DFT results

We ran ωB97M-V/SMD//B3LYP-D4 on HF attack in aqueous solution that breaks the Si–Si bond of SiHF-Si on a (100)-type edge of a ten-atom silicon cage passivated with hydrogen (3 extra explicit H2O, [etchant] = 1 M, associative pathway) (remark: this method missed its lab check) and found that its Gibbs energy of the reactant complex relative to the separated reactants (25 °C) is 26.8 kJ/mol, its Gibbs energy of the first intermediate relative to the separated reactants (adduct, 25 °C) is 24.6 kJ/mol, its Gibbs energy of the second transition state relative to the separated reactants (Si-Si breaks, 25 °C) is 71.7 kJ/mol, its Gibbs energy of the second intermediate relative to the separated reactants (with the bond broken and a new group on the center, 25 °C) is 58.9 kJ/mol and its Gibbs energy of the product complex relative to the separated reactants (25 °C) is -62.8 kJ/mol.

We ran a collision-limit estimate on ωB97M-V//PBE0-D3(BJ) on the gas-phase reaction GeF4(NH3) → GeF4 + NH3 (remark: not checked against measurements) and found that its log10 of an upper bound on the high-pressure rate constant in s⁻¹ (200 °C) is 9.3, its log10 of an upper bound on the high-pressure rate constant in s⁻¹ (300 °C) is 10.6 and its log10 of an upper bound on the high-pressure rate constant in s⁻¹ (400 °C) is 11.6.

We ran CCSD(T)//ωB97X-D3(BJ) on the gas-phase dissociative electron attachment e⁻ + WSF → WS⁻ + F (remark: not checked against measurements; includes a large, rough spin-orbit shift; a ground state's spin is unsure) and found that its thermochemical threshold energy at 0 K is 4.36 eV.

We ran r²SCAN on an O atom (bonded to 1 In, 1 Ga and 1 Zn; to 2 In and 1 Ga without the defect; 2.09 Å from the defect) at an O vacancy holding two H (charge +2; as one H on metal and a hydroxyl; the missing O was bonded to 2 In and 1 Zn; nearest metals In at 2.1 Å, Zn at 2.1 Å, In at 2.2 Å, Ga at 2.9 Å and Zn at 3.4 Å) in amorphous InGaZnO4 (cooled at 3 K/ps) (remark: not checked against measurements; a learned potential made the glass; without the cell's charged background, about 0.2 eV higher per unit of positive charge; with the core hole its sign may differ) and found that its initial-state O 1s binding-energy shift (relative to its element's mean in the defect-free film) is 0.17 eV and its initial-state O 1s binding-energy shift (relative to the same atom without the defect) is 0.29 eV.

We ran LAK + Boltzmann transport with a constant mean free path on AlNi4Zr5 (space group P4/m, No. 83) (at the r2SCAN equilibrium geometry) (remark: not checked against measurements) and found that its transverse orbital magnetoresistance Δρ/ρ (averaged over three axes, with field times mean free path at 100 T nm) is 1.2 %, its transverse orbital magnetoresistance Δρ/ρ (averaged over three axes, with field times mean free path at 1000 T nm) is 39 %, its longitudinal orbital magnetoresistance Δρ/ρ (averaged over three axes, with field times mean free path at 100 T nm) is 0.58 % and its longitudinal orbital magnetoresistance Δρ/ρ (averaged over three axes, with field times mean free path at 1000 T nm) is 14 %.

When substitutional Sb on the Zr site in monoclinic zirconia (space group P21/c, No. 14) (charge state +1, free-carrier scattering neglected, directionally averaged) is calculated with PBEsol (partly with r²SCAN force constants) + T-matrix and Boltzmann transport (remark: the same calculation in r2SCAN missed its lab check on dopants that give free carriers; the defect's scattering is probably a little low; the host's anharmonic force constants fit less well than usual), the lattice thermal conductivity at 300 K (1e17 defects/cm³) is 10.7 W/(m K), the lattice thermal conductivity at 300 K (1e18 defects/cm³) is 10.7 W/(m K), the lattice thermal conductivity at 300 K (1e19 defects/cm³) is 10.4 W/(m K), the lattice thermal conductivity at 300 K (1e20 defects/cm³) is 8.99 W/(m K) and the lattice thermal conductivity at 300 K (1e21 defects/cm³) is 5.37 W/(m K).

We ran HSE06 on CaCu5-type SrCu5 (space group P6/mmm) (r2SCAN structure) and found that its product ρλ of resistivity and mean free path (constant mean free path, along a) is 14.5 ×10⁻¹⁶ Ω m², its product ρλ of resistivity and mean free path (constant mean free path, along c) is 7.10 ×10⁻¹⁶ Ω m² and its product ρλ of resistivity and mean free path (constant mean free path, from the conductivity's mean over directions) is 10.8 ×10⁻¹⁶ Ω m².

We ran transition-state theory on ωB97M-V//r²SCAN+rVV10 on the etch step (*N)2SiF2 + NH3(g) → (*N)SiF2(NH2) + *NH (NH3 breaking the Si-N back bond; once the site has reacted with 1 HF; the site also has a dative bond to *NH2) on (0001) surface of β-Si3N4 with 6.0 NH2 nm⁻² and 6.0 NH nm⁻² (1.50 nm^2 surface supercell) (remark: r2SCAN+rVV10 missed its lab check on barriers) and found that its log10 of the rate of crossing the barrier in s⁻¹ (from the gas at 1 Torr, per free site, 25 °C) is -18.9, its log10 of the rate of crossing the barrier in s⁻¹ (from the gas at 1 Torr, per free site, 250 °C) is -10.1, its log10 of the rate of crossing the barrier in s⁻¹ (from the gas at 1 Torr, per free site, 600 °C) is -5.4, its log10 of the rate constant of crossing the barrier in s⁻¹ (from the adsorbed state, 25 °C) is -15.2, its log10 of the rate constant of crossing the barrier in s⁻¹ (from the adsorbed state, 250 °C) is -3.9 and its log10 of the rate constant of crossing the barrier in s⁻¹ (from the adsorbed state, 600 °C) is 2.1.